hydroxylated monoclinic HfO2(001), with 7.6 bridging OH per nm², F atom (in F5Mo; bonded to Mo, and to Hf of the surface) of reacted MoF6 (split into F5MoO (with O from the slab, on Hf) and F (on Hf)), coverage 0.95 per nm² by r²SCAN ΔSCF on r²SCAN+rVV10 geometries (remark: its lab check passed, but had no case like this; other products may be lower) → F 1s BE (vs. E_vac of the adsorbate-free surface, one-point calibration to experiment) 689.93 eV